Calculated properties

crystal  case  theory  remark  infrared intensity (per cell, summed over both in-plane directions) [km/mol]
α-cristobalite SiO2(101) with 4.9 single silanols per nm²  band of the scissor of NH2 bonded to Hf (one mode per cell) at the reacting site after the step O-HfBr3* + NH3 → O-HfBr2(NH2)* + HBr (earlier: HfBr4 binds at O-H and loses Br as HBr), 1.6 nm² cell  GGA-PBEsol  not checked against measurements; another conformer than in r2SCAN+rVV10; the product may have lower forms; rough, from few k-points  52